Calculated properties

B2 RhMg, (110) slab, 8.8 Å film | MACE-MPA-0 (machine-learned potential) | surface formation energy 1.47 J m-2
trigonal Co-Cu compound CoCu$_2$ (P$\bar{3}$m1, No. 164), (0001) slab, 6.3 Å film | MEAM (force field) | surface formation energy 1.24 J m-2
rhombohedral Pb$_2$STe (R$\bar{3}$m, No. 166), (11$\bar{2}$0) slab, 8.7 Å film | SevenNet-l3i5 (machine-learned potential) | surface formation energy 0.20 J m-2
CuPt-ordered Ga$_2$PAs, (11$\bar{2}$0) slab, 6.0 Å film | PET-MAD-S 1.6 (machine-learned potential) | surface formation energy 0.80 J m-2
tetragonal Cd$_2$SSe (P4/mmm, No. 123), (110) slab, 8.2 Å film | MACE-MPA-0 (machine-learned potential) | surface formation energy 0.23 J m-2
C54 TiGe2 (Fddd), (001) surface, 11.0 Å film | GGA-PBE | surface formation energy 1.51 J m-2
Mn3Ir (P63/mmc), (10-10) surface, 8.9 Å film | MACE-MPA-0 (machine-learned potential) | surface formation energy 2.56 J m-2
tetragonal Au (I4/mmm, No. 139), (001) slab, 7.2 Å film | EAM (force field) | surface formation energy 1.60 J m-2 [expt.: Au (Fm-3m): mean surface energy = 1.41 J/m² (near melting point)]
orthorhombic palladium nickel germanide (PdNiGe$_2$) (Pmm2, No. 25), (110) slab, 4.8 Å film | PET-OMat-S (machine-learned potential) | surface formation energy 0.57 J m-2
orthorhombic Pd$_2$GeSi (Pmn2$_1$, No. 31), (100) slab, 6.9 Å film | SevenNet-l3i5 (machine-learned potential) | surface formation energy 0.94 J m-2
rhombohedral ZnGeN$_2$ (R3m, No. 160), (11$\bar{2}$0) slab, 6.4 Å film | LDA (remark: doubtful: it includes the strain energy of another functional's geometry) | surface formation energy 1.61 J m-2
rhombohedral lead germanide (PbGe) (R$\bar{3}$m, No. 166), (11$\bar{2}$0) slab, 6.9 Å film | LDA | surface formation energy 0.43 J m-2